Simulation summary

Formula	Method	Remark	E_elec(products) − E_elec(reactants) [eV]	Free energy change of the reaction at 200 °C, 1 bar of each gas [eV]	Free energy change of the reaction at 300 °C, 1 bar of each gas [eV]	Free energy change of the reaction at 400 °C, 1 bar of each gas [eV]
reaction Ru(EtCp)2(g) + 28 O3(g) → Ru(s) + 14 CO2(g) + 9 H2(g) + 28 O2(g)	r2SCAN+rVV10//rev-vdW-DF2	this method missed its lab check, putting depositions too far uphill	-103.39	-118.82	-121.81	-124.76
conversion of one Mo(CH₂CHCHCH₂)₃(g) with 6 HCHO(g) to Mo(s), releasing 6 C₂H₂(g), 6 CO(g) and 9 H₂(g)	optB88-vdW//rev-vdW-DF2	this method missed its lab check, putting depositions too far uphill	15.01	3.32	1.32	-0.70